Simulation summary

Cr2CoC in Pnma was studied in DFT (r2SCAN), where its density of states at the Fermi level equals 0.40 per eV per atom.
CaFeNiGe2 in I-4m2 was studied in DFT (r2SCAN), where its density of states at the Fermi level equals 0.46 per eV per atom.
Within DFT (r2SCAN), Zr₂TiRu₃ in #123 is found to have a density of states at the Fermi level of 0.24 per eV per atom.
SmCo2B2 in I4/mmm was studied in DFT (r2SCAN), where its density of states at the Fermi level equals 0.33 per eV per atom.
Within DFT (r2SCAN), MgPd₅Al₆ in #65 is found to have a density of states at the Fermi level of 0.26 per eV per atom.
TbFe₄Al₉Si₆ in #137 was studied in DFT (r2SCAN), where its density of states at the Fermi level equals 0.049 per eV per atom.
Within DFT (r2SCAN), Ca3Mn2Cu2Sb4 in P-3m1 is found to have a density of states at the Fermi level of 0.025 per eV per atom.
Within DFT (r2SCAN), BaAlSn in #62 is found to have a density of states at the Fermi level of 0.25 per eV per atom.
Cr₂NiRh₅ in #139 was studied in DFT (r2SCAN), where its density of states at the Fermi level equals 1.10 per eV per atom.
Within DFT (r2SCAN), Mg₃IrAg in #63 is found to have a density of states at the Fermi level of 0.34 per eV per atom.
Ti₂TaGe₆ in #21 was studied in DFT (r2SCAN), where its density of states at the Fermi level equals 0.31 per eV per atom.
Y2Pt3GaSn4 in P-4m2 was studied in DFT (r2SCAN), where its density of states at the Fermi level equals 0.24 per eV per atom.